Computed values

Within PET-MAD-S 1.6 (machine-learned potential), ordered HgS0.5Se0.5 (P63mc) is found to have an incompressibility of 50 GPa.

Within DFT (LDA), ordered Cd0.2Zn0.8Te (I-4m2) (+1% isotropic strain within the (001) plane) is found to have a strain energy per atom of 1.052 meV per atom and a ⟨σ∥⟩ (tension positive) of 0.570 GPa.

Within DFT-PBE, Zn6GaAl3O12 (Cm) (under uniaxial strain of -2% in the [001] direction) is found to have a lattice parameter a of 28.13 Å, a lattice parameter b of 3.203 Å, a unit-cell parameter c of 5.371 Å, a mass per unit volume of 5.057 g/cm^3, a mean distance to the closest neighbouring atom of 1.941 Å and a smallest first-neighbour distance of aluminum of 1.773 Å.

Within DFT-PBE, a 2D sheet of MoSnSSe3 is found to have a calculated Eg of 0.0 eV.

A 2D sheet of ordered MoSe0.5Te1.5 (uniaxially strained in-plane by -0.5%, normal to a shortest lattice vector) was studied in PET-OMAD-S (machine-learned potential), where its strain energy per atom equals 0.240 meV per atom and its uniaxial stress as force per unit width (positive for tension) equals -0.449 N/m.

Within PBE0, Sc3Ga5BAl3N12 (P31m) (-3% isotropic strain within the (10-10) plane) is found to have a calculated Eg of 4.2 eV.

Within DFT-r2SCAN, LiFeAs (P4/nmm) (on the lattice of LiFeP) is found to have a mean distance to the closest neighbouring atom of 2.375 Å and a ⟨dNN⟩ (As site, 4-fold coordination) of 2.394 Å.

Within DFT-PBE, Mn2FeCo3Ni6 (Pmm2) (+0.8% isotropic strain within the (001) plane) is found to have a longest center-to-vertex distance in the Mn coordination polyhedron of 2.545 Å and an εzz (z normal to the (001) plane) of -0.860 %.